Calculated properties

When SnHg₂SiP₄ (I-4, tetragonal) is calculated with HSE06, on the structure from r2SCANh, of the electrons alone, at long wavelengths, the refractive index n (HSE06) is 3.402 and the Δn (HSE06) is 0.038.

When the (112) surface of Ga2PbTe (I-42d) is calculated with r2SCAN+rVV10, the surface energy per unit area is 0.6 J m-2.

When Bi₂SnZn (I-42d, tetragonal) is calculated with r2SCAN+rVV10, the calculated density is 7.34 g/cm³, the energy above the convex hull of competing phases is 76 meV/atom, the atomization energy per atom is 2.48 eV atom⁻¹ and the density of states at the Fermi energy is 0.05 per eV per atom.

When CuGd₂LaO₆ (P-1, triclinic) is calculated with r2SCAN+U, the magnetization M is 0.0 μB per atom.

When FeSi₂ (Fm-3m, cubic) is calculated with DFT-r2SCAN, the calculated density is 4.80 g/cm³, the energy above the convex hull of competing phases is 205 meV/atom, the atomization energy per atom is 4.75 eV atom⁻¹ and the density of states at the Fermi energy is 0.76 per eV per atom. Experimentally, FeSi2 (Cmce) has a density of 4.74 g/cm³.

When chalcopyrite CuBSe2 (I-42d) (temperature: 300) is calculated with DFT-HSE06, the HSE06 lattice thermal conductivity κ_lat in the c direction at 300 K from the phonon Boltzmann equation is 6.98 W/m-K.

We ran DFT-r2SCAN on double perovskite Ba2YSbO6 (Fm-3m) and found that its calculated density is 6.44 g/cm³, its energy above the convex hull of competing phases is -110 meV/atom and its atomization energy per atom is 5.73 eV atom⁻¹.

When double perovskite MoMnBa₂O₆ (Fm-3m, cubic) is calculated with harmonic phonons (r2SCAN+U, with PBEsol+U's Born charges), the lowest q = 0 optical phonon wavenumber at the r2SCAN+U level (negative for an unstable mode) is 89 cm^-1, the highest zone-centre mode frequency from r²SCAN+U, neglecting LO–TO splitting is 775 cm^-1, the lowest phonon frequency at cell-doubling wave vectors (r2SCAN+U, negative if imaginary) is 79 cm^-1, the imaginary soft-mode frequency from r2SCAN with a Hubbard U correction (most negative value, 0 if none) is 0 cm^-1, the maximum phonon frequency (r2SCAN+U) is 775 cm^-1 and the average vibrational frequency from r2SCAN with a Hubbard U correction is 289 cm^-1.

When the (11-20) surface plane of Cd₂SeS (P3m1, trigonal) is calculated with r2SCAN+rVV10, the surface energy per unit area is 0.5 J m-2.

When SnHf₃O₈ (P-1, triclinic) is calculated with TASK, the calculated E_g,dir^TASK − E_g,fund^TASK is 0.03 eV.

When orthorhombic MgGeN₂ is calculated with strained cells' stresses (r2SCAN), the P-wave modulus (AMSET input) is 285 GPa.

We ran DFT-r2SCAN on HgLa₃O₂ (C2/m, monoclinic) and found that its mean atomic volume is 27 A^3/atom.

When LaKTe₂ (R-3m, rhombohedral) is calculated with r2SCAN+rVV10, the calculated density is 4.69 g/cm³, the energy above the convex hull of competing phases is -90 meV/atom and the atomization energy per atom is 4.28 eV atom⁻¹.

When Sb₄TeSe₂ (R-3m, rhombohedral) is calculated with r2SCAN+D4, the mean atomic volume is 30 A^3/atom.

When VNbO₅ (Cc, monoclinic) is calculated with DFT-r2SCAN, the magnetization M is 0.0 μB per atom.

We ran vdW-DF-cx on Pd₅Sr (P6/mmm, hexagonal) and found that its calculated band gap E_g is 0.0 eV.